At the r²SCAN+rVV10 with HSE06 band edges level, tin(IV) fluoride (001) with a KHgF3(100) overlayer shows a VBO (film − the substrate) of 4.89 eV and a CBO (film − the substrate) of 1.51 eV.
At the r²SCAN+rVV10 level, silicon(100)/Y3TaO7(010), coincidence cell 2 shows a work of separation per unit area of 1.32 J m⁻², a shortest interatomic distance across the interface of 1.67 angstrom and a dipole-induced potential shift at the interface of 1.37 eV.
At the r²SCAN+rVV10 level, ZrSeS on GaS shows a binding energy per unit area of 13.0 meV/Å^2, a d_int of 3.41 angstrom and an interface dipole (ID) of 0.0663 eV.
According to r²SCAN+rVV10, sodium chloride (100)/bismuth metasilicate (100) has a shortest interatomic distance across the interface of 2.29 angstrom and a dipole-induced potential shift at the interface of -1.13 eV.
At the r²SCAN+rVV10 with HSE06 band edges level, hexagonal molybdenum ditelluride (0001) with a CaO2H2(0001) overlayer shows a VBO (film − the substrate) of -1.25 eV and a CBO (film − the substrate) of 3.68 eV.
According to PBEsol, the (110) surface of LaErIr2 in P4/mmm has a surface energy of 1.19 J m⁻².
According to r²SCAN+rVV10 with HSE06 band edges, BaCu2O2(001) with a lead chlorofluoride (001) overlayer has a VBO (film − the substrate) of -2.95 eV and a CBO (film − the substrate) of -1.24 eV.
At the r2SCAN level, Y2O2(O2) in P31m shows a crystallographic density Dx of 5.16 g/cm³, an energy relative to the most stable decomposition products of 38 meV atom⁻¹ and a cohesive energy (E_coh) of 6.46 eV atom⁻¹.